Computed values

RPBE run on a single Co adatom on Al(111) with Sn in a quarter of its top layer (remark: not checked against measurements; the search for paths was incomplete; the adatom is metastable, as it's lower once it enters or rearranges the surface; it may sink or react before it hops; a saddle lies slightly off the traced path; functionals disagree on its spin; the added element's arrangement is assumed) finished: hopping diffusion barrier in the easiest direction = 0.676 eV, barrier for exchange with a surface atom = 0.487 eV
r2SCAN+rVV10 run on SiMe3(NMe2) adsorbed on GaN(10-10), with one OH on each top Ga and one H on each top N, molecularly adsorbed at 1.01 per nm² finished: net Bader charge on the adsorbate = 0.05 e, vacuum level shift on adsorption = -0.46 eV
LAK on r2SCAN geometries run on amorphous In-Ga-Zn oxide (In:Ga:Zn = 3:2:1), O atom (bonded to 3 In and 1 Zn; 3.43 Å from the defect) at an O vacancy (charge 0; the missing O was bonded to 4 In; nearest metals In at 1.7 Å, In at 2.1 Å, In at 2.1 Å, In at 2.3 Å and Ga at 3.3 Å) (remark: such values missed their lab check; a learned potential made the glass) finished: quadrupole coupling C_Q of ¹⁷O = 1.12 MHz
HSE06 on r2SCAN geometries run on amorphous In-Ga-O with In:Ga = 3:1, Ga atom (with a share of the trapped electrons; neighbours O at 1.84, 1.90 and 1.99 Å; nearest metal In at 2.82 Å; 1.6 Å from the defect) at an O vacancy with one H 2.3 Å away (charge -1; as H on metal; the missing O was bonded to 4 In; the metals nearest to the vacant site are Ga at 1.6 Å, In at 2.2 Å, In at 2.3 Å, In at 2.6 Å and In at 3.7 Å) (remark: such values missed their lab check; a learned potential made the glass; it may ionize in a larger cell; metals trap two of the electrons, and in HSE06 such forms are almost never as stable as charge +1; the sign means little, as η is near 1) finished: quadrupole coupling C_Q of ⁷¹Ga = 25.7 MHz, field-gradient asymmetry η = 0.91
r2SCAN+rVV10 run on amorphous SiO2 with 4.1 OH/nm², reaction O-H* + O-Mn(iPr-amd)* → (O)2Mn* + HiPr-amd (later ligand exchange; following O-H* + Mn(iPr-amd)2 → O-Mn(iPr-amd)* + HiPr-amd; the grafted Mn is bonded to one O and one OH of the surface; iPr-amd = N,N'-diisopropylacetamidinato), 1.45 nm² surface cell (remark: this method missed its lab check on barriers; a second program differs on some of this step's energies; one patch of a glass that a learned potential made) finished: activation barrier = 0.16 eV, reverse barrier (from the adsorbed products) = 0.53 eV, overall barrier (largest rise from any state to a later one, desorption included) = 1.84 eV
r2SCAN+rVV10 run on hydroxylated (-111) surface of monoclinic HfO2 with 2.3 terminal and 2.3 bridging OH groups per nm², C atom (bonded to 3 H and C; one of 2 alike) of intact adsorbed SiH3(NEt2), adsorbate coverage of 0.76 per nm² finished: bond length C-H = 1.09 Å, bond length C-C = 1.52 Å, height above the adsorbate-free surface's top heavy atom = 2.6 Å
PBEsol on r2SCAN geometries run on MoSi2 in No. 139, diffusion of interstitial Cr (remark: not checked against measurements; may not be converged with the cell's size) finished: solution energy at the highest saddle (against bulk Cr) = 6.89 eV
DFT-r2SCAN run on amorphous In-Zn-O with In:Zn = 5:1, O atom (bonded to 3 In and 1 Zn; 3.01 Å from the defect) at interstitial H (charge -1; as a hydroxyl; nearest metals In at 2.6 Å, In at 3.0 Å, In at 3.0 Å, In at 3.3 Å and In at 3.3 Å) (remark: such values missed their lab check; a learned potential made the glass; the structure isn't a minimum in HSE06; it may ionize in a larger cell; metals trap two of the electrons, and in HSE06 such forms are almost never as stable as charge +1; includes a lasting rearrangement of the glass) finished: quadrupole coupling C_Q of ¹⁷O = 1.37 MHz, field-gradient asymmetry η = 0.79
r2SCAN+rVV10 run on ZnEt2 adsorbed on diamond(111), with one H on each top C atom, coverage 1.14 per nm², intact (remark: not checked against measurements) finished: adsorption energy (negative if bound) = -0.49 eV
r2SCAN+rVV10 run on amorphous phase of Y2O3, reaction Y-O + H2 → Y-H + H-O of one molecule with one Y-O bond, single 2.29 Å bond picked for low TS energy, attacked Y 6-fold coordinated by O, leaving O 3-fold coordinated by Y with its other bonds at 104° and 151° to this one (remark: a learned potential made the glass; the attacked bond doesn't fully break) finished: zero-point correction to the transition-state energy (relative to the free gas and the empty glass) = 0.13 eV
DFT-r2SCAN run on α-quartz GeO2 in P3121, N on O's site next to P on Ge's site, charge 0, C1 symmetry, atom: the defect's P, with 1 N and 3 O as neighbours finished: on-site force constant (stiffest axis, with all other atoms held) = 69.5 eV/Å², on-site force constant (middle axis, with all other atoms held) = 51.3 eV/Å², on-site force constant (softest axis, with all other atoms held) = 45.3 eV/Å²
r2SCAN+rVV10 run on pristine copper (111) substrate, Br atom (in BrH2Si; bonded to Si, and to Cu of the surface) of reacted SiH2Br2 (split into BrH2Si (on Cu) and Br (on Cu)), adsorbate coverage of 1.14 per nm² (remark: other products may be lower) finished: bond length Br-Si = 2.32 Å, bond length Br-Cu (to the surface) = 2.79 Å, height above the adsorbate-free surface's top heavy atom = 2.8 Å
DFT-PBEsol run on Ca-doped antipolar orthorhombic Pbca Hf0.25Zr0.75O2 with 3.12% Ca on the cation sites and 1.56% charge-compensating O vacancies on the O sites, 0 GPa, Zr24Hf7CaO63 quasirandom supercell, single configuration (remark: not checked against measurements) finished: calculated band gap (counting any defect levels) = 3.67 eV
PBE0-D3(BJ) on r2SCAN+rVV10 geometries run on amorphous SiO_x (x = 1.75) in a supercell of composition Si40O70, one triplet O2 molecule, most stable site in a single supercell, center 3.26 Å from the nearest unperturbed host atom, shortest guest–host distance d(O–O) = 3.21 Å (remark: not checked against measurements; the glass is a bond-switching model; the search can miss sites where the gas takes an electron or reacts) finished: solution energy (from the free gas, negative if bound) = -0.24 eV
rev-vdW-DF2 + harmonic transition-state theory run on H in-diffusion at Si-terminated ZrSi2(021), axes c < a < b, the most weakly bound atom of an adsorbed layer of 9.8 H atoms/nm² (6 per cell), with the others left on the surface, from its most stable site up to 2.58 Å deep to that 2.58 to 5.16 Å deep, no tunneling (remark: not checked against measurements) finished: log10 of the rate constant in s⁻¹ (200 °C) = 9.4, log10 of the rate constant in s⁻¹ (300 °C) = 10.1, log10 of the rate constant in s⁻¹ (400 °C) = 10.5
r2SCAN molecular dynamics run on bare p(2×2) buckled-dimer (100) surface of silicon modified by adding 1.7 HCl per square nanometer, recoil ejection of H from the surface, T = 0 K, cell area A = 1.18 nm², outward recoil ⊥ surface, H bound to 1 surface Si, height −0.51 Å relative to the topmost atom (remark: this method missed its lab check on differences between elements' cohesive energies; from the kinematics of one elastic head-on hit from behind, so not a sputtering threshold) finished: minimum He ion energy to give the threshold recoil = 5.62 eV, minimum Ne ion energy to give the threshold recoil = 19.9 eV, minimum Ar ion energy to give the threshold recoil = 37.6 eV, minimum Kr ion energy to give the threshold recoil = 76.8 eV, minimum Xe ion energy to give the threshold recoil = 119 eV, minimum electron energy to give the threshold recoil = 1.66 keV
DFT-r2SCAN run on InAs (space group F-43m) doped with Ca to 1.1×10²¹ cm⁻³ (6.25% substitution of In), periodically repeated neutral impurity, at the pure host's r2SCAN+rVV10 lattice constants, SOC not included (remark: not checked against measurements) finished: band velocity relative to the undoped band's (corrected for the array's band folding, at the Fermi surface) = 0.75, spectral weight kept by the unfolded band (at the Fermi surface) = 81 %, share of the band on Ca (at the Fermi surface) = 3.7 %, share of the band on the replaced atom before doping (at the Fermi surface) = 1.7 %
DFT-r2SCAN run on TiSi2 in No. 63, Ta_Ti center, rich limits from the elemental reference phases or the onset of spontaneous vacancy formation, neglecting secondary compound phases (remark: not checked against measurements) finished: solution energy (Ti-rich, Ta from bulk Ta) = 0.46 eV, solution energy (Si-rich, Ta from bulk Ta) = -0.95 eV
DFT-r2SCAN run on CdSe in No. 186, WZ, [2-1-10] tension, other σij = 0 (remark: not checked against measurements) finished: engineering tensile strain at the peak stress = 22 %
DFT-r2SCAN run on Mo in Im-3m, ordered alloy with Sb on 1 of 16 Mo sites, neutral Mo15Sb cell of symmetry Pm-3m, in tension along [100], other stresses relaxed finished: transverse strain (along [010], at 13.7% tensile strain) = -4.1 %, transverse strain (along [010], at 15% tensile strain) = -4.6 %, transverse strain (along [010], at 17.5% tensile strain) = -5.6 %
optB88-vdW//rev-vdW-DF2 run on reaction IrO(Cp)* → Ir(Cp)* + O* on Ir(100) (remark: the same calculation in rev-vdW-DF2 missed its lab check; an adsorbate's ring lies on the surface, and has nearly left its metal) finished: activation barrier from the adsorbed reactant = 0.58 eV
r2SCAN+rVV10 run on a free-standing (001) film of 6 cation layers cut from monoclinic (P21/c) Hf0.5Zr0.5O2, Hf and Zr in alternate planes, with 3 H2O taken up on each face per 27 Å² cell (remark: the same calculation in HSE06 missed its lab check; some molecules are loosely bound and turn easily; sensitive to the arrangement of H; the k-mesh can miss a band edge) finished: ionisation energy (from the bulk band edge, face with the higher vacuum level) = 7.12 eV
HSE06-D3(BJ)//r2SCAN+rVV10 run on Ge(100)-(2×1), with one F on each dimer atom, etch step (*Ge)2(*GeF)GeF + H2O(g) → (*Ge)2(*GeF)Ge(OH) + HF(g) (H2O replacing F), 1.28 nm² cell (remark: r2SCAN+rVV10 missed its lab check on barriers) finished: activation barrier (from the adsorbed state) = 0.74 eV, transition-state energy (relative to the separated reactants) = 0.11 eV, reverse barrier (from the adsorbed products) = 0.53 eV, overall barrier (largest rise from any state to a later one, desorption included) = 0.74 eV
DD-r2SCAN run on monoclinic Ga2O3, Se_O center, 3-fold Ga-coordinated O site, mean distance 1.91 Å, total magnetic moment 1 μB for q = +3 and 0 μB for q = +2 (remark: one charge is never the lowest (negative U); the host also self-traps holes; such values missed their lab check) finished: vertical emission energy if radiative (hole capture at charge +2) = 0.27 eV, vertical photoionization energy (hole release from charge +3) = 2.68 eV